First-principles data

rev-vdW-DF2 run on clean Al(111) single-crystal surface, ordered monolayer of the alcohol C10H5F17O (R-OH → RO* + ½ H2, R = 1H,1H,2H,2H-perfluorodecyl), areal density 2.9 nm⁻², 1-molecule supercell (remark: this kind of calculation missed its lab check) finished: monolayer thickness (top atom of the uncoated surface to top atom of the molecules, excluding H) = 11.9 angstrom